DFT results

HISS gives a substitutional La impurity at the Hf site in orthorhombic hafnium oxide (HfO2) (space group No. 29) (N↑ − N↓ equivalent to 3 μB at q = +2 and 2 μB at q = +1) (remark: the same atoms are lower as another defect; the spin is unsure; such values missed their lab check) a relaxation energy in charge state +2, from the equilibrium geometry of charge state +1 of 1.27 eV, a dimensionless Huang–Rhys coupling constant S for the defect relaxing in charge state +2 from its charge +1 geometry of 38, an effective phonon energy ħΩ in charge state +2, along the +2/+1 configuration coordinate of 29 meV, a relaxation energy in charge state +1, from the equilibrium geometry of charge state +2 of 1.48 eV, a dimensionless Huang–Rhys coupling constant S for the defect relaxing in charge state +1 from its charge +2 geometry of 43 and an effective phonon energy ħΩ in charge state +1, along the +2/+1 configuration coordinate of 30 meV.
HSE06 gives a substitutional Cu impurity at the Si site in zinc-blende SiC (N↑ − N↓ equivalent to 2 μB at q = +1 and 3 μB at q = 0) (remark: the spin is unsure; such values missed their lab check) a relaxation energy in charge state +1, from the equilibrium geometry of charge state 0 of 0.19 eV, a dimensionless Huang–Rhys coupling constant S for the defect relaxing in charge state +1 from its charge 0 geometry of 2.8, an effective phonon energy ħΩ in charge state +1, along the +1/0 configuration coordinate of 51 meV, a relaxation energy in charge state 0, from the equilibrium geometry of charge state +1 of 0.20 eV, a dimensionless Huang–Rhys coupling constant S for the defect relaxing in charge state 0 from its charge +1 geometry of 2.9 and an effective phonon energy ħΩ in charge state 0, along the +1/0 configuration coordinate of 54 meV.